a Ge dangling bond (backed by three Ge) with added F near the interface of Al2O3 on Ge(001), 0.3 Å into the Ge from interface 1, the upper (001) face of Ge against Al2O3
functional: HSE06
remark: one site in one model; includes a wider rearrangement of the stack; the site was built around H, so may be tight; a lower structure may be missing; the passivant also bonds to other atoms; not checked against measurements
binding energy referenced to interstitial fluorine 7.1 Å inside the germanium (positive when bound, Fermi level at the germanium valence band edge): 1.19 eV
Eb (relative to F_i at 7.1 Å depth in Ge, EF = EV + Eg/2 of Ge, positive if bound): 1.30 eV
F binding energy referenced to an interstitial site 7.1 Å inside the Ge (Fermi energy at the CBM of Ge, positive if favorable): 1.30 eV